DFT results

DFT (LDA) run on ScGaO₃(001) surface (C2/m, no. 12), thickness t = 5.9 Å (remark: doubtful: it includes the strain energy of another functional's geometry) finished: specific surface energy = 1.53 J m⁻²
PET-MAD-S 1.6 (machine-learned potential) run on WRuP₂(010) surface (Pmn2₁, no. 31), thickness t = 11.6 Å finished: specific surface energy = 2.39 J m⁻²